Ir3TaO8 (Cmmm, orthorhombic) / PBE / atomic volume: 11.3 Å3/atom
ZrAl4C4 (P-3m1, trigonal), 12 GPa / PBE / calculated band-gap energy: 0.00 eV
AgRhPtBi (F-43m) / PBE / density of states within about 0.2 eV of the Fermi energy: 0.784 states/eV per atom / average vF: 3.589 10⁵ m/s
GaInPAs (P3m1, trigonal), 4 GPa / PBEsol / atomic volume: 22.7 Å3/atom
GeVCSn (P3m1, trigonal) / rev-vdW-DF2 / atomic volume: 17.9 Å3/atom
Zn5CdO6 (P3m1, trigonal), -1% equibiaxial strain in (0001) / PBE / calculated band-gap energy: 0.19 eV
Pt2HfCo2 (I4/mmm, tetragonal) / PBEsol / atomic volume: 15.2 Å3/atom
rock-salt vanadium carbide (Fm-3m, cubic) / r2SCAN (remark: without LO-TO splitting) / highest phonon wavenumber at q = 0 (without LO–TO splitting): 535 1/cm
LaMnO3 (Pm-3m) / PBE / magnetic moment per atom: 0.73 Bohr magnetons per atom
TiSnSr2O6 (Pmm2, orthorhombic) / revPBE (remark: doubtful: it includes the strain energy of another functional's geometry) / ΔEf: -2.47 eV/atom
diamond cubic tin / LDA (remark: doubtful) / density of states within about 0.2 eV of the Fermi energy: 0.053 states/eV per atom
Mo7WN8 (P-6m2, hexagonal), ε_[1-100] = -2%, uniaxial / PBEsol / a: 2.795 Å / c: 22.73 Å / ρ: 10.32 g/cm^3 / ⟨dNN⟩: 2.129 Å / shortest Mo nearest-neighbour distance: 2.114 Å / distance from molybdenum to the furthest atom in its first coordination sphere: 2.225 Å
CrNbO4 (Cmcm) / PBEsol (remark: not the ground state; doubtful) / orientationally averaged effective hole mass (harmonic average): 2.190 m0
Ge5Si3 (R3m), +2.25% uniaxial strain along [0001] / LAK / atomic volume: 23.0 Å3/atom
NbTi3Hf2N6 (Cm, monoclinic) / PBE (remark: doubtful: it includes the strain energy of another functional's geometry) / ΔEf: -1.83 eV/atom
WTiO5 (I4mm, tetragonal), 3 GPa / HSE06 / calculated band-gap energy: 2.06 eV
Bi2NiFe (Cmmm, orthorhombic), ε_[100] = +1.2%, uniaxial / PBEsol / atomic volume: 19.6 Å3/atom
K6CSe (P-6m2, hexagonal) / PET-MAD-S 1.6 (machine-learned potential) / atomic volume: 34.1 Å3/atom
1T-nickel ditelluride, ε_[0001] = -1%, uniaxial / LDA (remark: without LO-TO splitting) / highest phonon wavenumber at q = 0 (without LO–TO splitting): 227 1/cm
ZrTi (Pm-3m), at 10 GPa / rSCAN / density of states within about 0.2 eV of the Fermi energy: 1.758 states/eV per atom / average vF: 3.600 10⁵ m/s
Zn2SeTe (Pm, monoclinic), -0.75% equibiaxial strain in (001) / r2SCAN / a: 7.150 Å / lattice parameter b: 4.142 Å / c: 10.23 Å / ρ: 5.545 g/cm^3 / ⟨dNN⟩: 2.496 Å / shortest Te nearest-neighbour distance: 2.600 Å
rhombohedral aluminum carbide, +3% equibiaxial strain in (0001) / WC / strain energy per atom: 26.07 meV/atom / mean in-plane normal stress in the tension-positive convention: 11.19 GPa
NiIr2Ru (P3m1, trigonal) / PBEsol / ρλ perpendicular to the c-axis: 5.293 10⁻¹⁶ Ω m² / c-axis resistivity scaling figure of merit (ρ0λ): 5.503 10⁻¹⁶ Ω m²
LaCoPtSi2 (I-4m2) / r2SCAN / magnetic moment per atom: 0.25 Bohr magnetons per atom
GeSi2O6 (C222, orthorhombic) / PBE+D3(BJ) / calculated direct gap Eg,dir: 4.610 eV
Ag5AuCl6 (R3, rhombohedral) / PBEsol+D3 (remark: doubtful: it includes the strain energy of another functional's geometry) / ΔEf: -0.25 eV/atom
BiTl3F6 (Fm-3m, cubic) / PBE / ΔEf: -1.94 eV/atom
Al3AsSb2 (Cm, monoclinic) / PET-OMat-S (machine-learned potential) / ΔEf: -0.24 eV/atom
PbSnTl2I6 (P4/m, tetragonal) / PBE / ΔEf: -0.69 eV/atom
delta1-molybdenum mononitride / r2SCAN / density of states within about 0.2 eV of the Fermi energy: 0.533 states/eV per atom / average vF: 6.439 10⁵ m/s
MoPtSe4 (P2/m, monoclinic) / LDA / density of states within about 0.2 eV of the Fermi energy: 0.597 states/eV per atom
MoWHf2Si8 (Cmm2, orthorhombic), lattice parameters set to Ta2WMoSi8 values / r2SCAN / ⟨dNN⟩: 2.576 Å / average distance from the Hf site to its 10 nearest neighbors: 2.685 Å